B2GP-PLYP-D3(BJ)//ωB97X-D3(BJ) gives dissociative ionization of gaseous Cu(CO) by electron impact yielding Cu⁺ + CO + 2 e⁻ (remark: not checked against measurements) a thermochemical threshold Eth(0 K) of 8.28 eV.
r2SCAN-D4//ωB97X-D3(BJ) gives the gas-phase dissociative electron attachment e⁻ + InCl(NMe2)2 → In(NMe2)2 + Cl⁻ (remark: not checked against measurements) a thermochemical threshold Eth(0 K) of 0.25 eV.
r2SCAN-D4//ωB97X-D3(BJ) predicts that the gas-phase dissociative electron attachment e⁻ + PH(NMe2) → PH⁻ + NMe2 (remark: not checked against measurements) has a thermochemical threshold Eth(0 K) of 1.76 eV.
ωB97M-V//ωB97X-D3(BJ) predicts that the formation of the Mn(CO)₃⁺/H⁻ ion pair in electron collisions with free MnH(CO)₃ molecules (remark: not checked against measurements; unsure, as CCSD(T) disagrees; a ground state's spin is unsure) has a thermochemical threshold Eth(0 K) of 8.07 eV.
B2GP-PLYP-D3(BJ)//ωB97X-D3(BJ) predicts that the gas-phase dissociative electron attachment e⁻ + NbCl2 → NbCl⁻ + Cl (remark: not checked against measurements; a ground state's spin is unsure) has a thermochemical threshold Eth(0 K) of 4.15 eV.
PBE0-D3(BJ)//ωB97X-D3(BJ) predicts that the gas-phase dissociative ionization e⁻ + GeMeCl3 → GeMeCl2 + Cl⁺ + 2 e⁻ (remark: not checked against measurements) has a thermochemical threshold Eth(0 K) of 16.94 eV.
CCSD(T)//ωB97X-D3(BJ) gives NH₂⁻ formation from MoF₃(NH₂) by gas-phase DEA with loss of neutral MoF₃ (remark: not checked against measurements) a thermochemical threshold Eth(0 K) of 2.15 eV.
B2GP-PLYP-D3(BJ)//ωB97X-D3(BJ) predicts that the gas-phase dissociative electron attachment e⁻ + BCl2(NMe2) → BCl2 + NMe2⁻ (remark: not checked against measurements) has a thermochemical threshold Eth(0 K) of 4.88 eV.
B2GP-PLYP-D3(BJ)//ωB97X-D3(BJ) gives the gas-phase dissociative ionization e⁻ + SnF4(PMe3) → SnF3(PMe3)⁺ (as loosely held pieces) + F + 2 e⁻ (remark: not checked against measurements) a thermochemical threshold Eth(0 K) of 9.74 eV.
PBE0-D3(BJ)//ωB97X-D3(BJ) predicts that the gas-phase ion-pair formation e⁻ + CuCp(py) → Cu(py)⁺ + Cp⁻ + e⁻ (py: pyridine) (remark: not checked against measurements) has a thermochemical threshold Eth(0 K) of 6.93 eV.
B2GP-PLYP-D3(BJ)//ωB97X-D3(BJ) gives the gas-phase dissociative ionization e⁻ + ZnMe(StBu) → ZnMe⁺ + StBu + 2 e⁻ (remark: not checked against measurements) a thermochemical threshold Eth(0 K) of 10.70 eV.
CCSD(T)//ωB97X-D3(BJ) predicts that the gas-phase dissociative ionization e⁻ + EtCHO → CH2CHO + CH3⁺ + 2 e⁻ (parent molecule: propanal) has a thermochemical threshold Eth(0 K) of 13.34 eV.
B2GP-PLYP-D3(BJ)//ωB97X-D3(BJ) gives gas-phase negative ion formation via e⁻ + NbCl₅ → NbCl₄ + Cl⁻ (remark: not checked against measurements) a thermochemical threshold Eth(0 K) of -0.50 eV.
PBE0-D3(BJ)//ωB97X-D3(BJ) predicts that the gas-phase dissociative ionization e⁻ + La(iPrCp)2 → La(iPrCp)⁺ (rearranged) + iPrCp + 2 e⁻ (remark: not checked against measurements) has a thermochemical threshold Eth(0 K) of 8.72 eV.
CCSD(T)//ωB97X-D3(BJ) gives the gas-phase dissociative electron attachment e⁻ + TaOI → TaI⁻ + O (remark: not checked against measurements; a ground state's spin is unsure) a thermochemical threshold Eth(0 K) of 6.51 eV.
PBE0-D3(BJ)//ωB97X-D3(BJ) gives the appearance of O⁺ from gaseous TeOF₃ under electron impact (co-products: TeF₃ + 2 e⁻) (remark: not checked against measurements) a thermochemical threshold Eth(0 K) of 16.74 eV.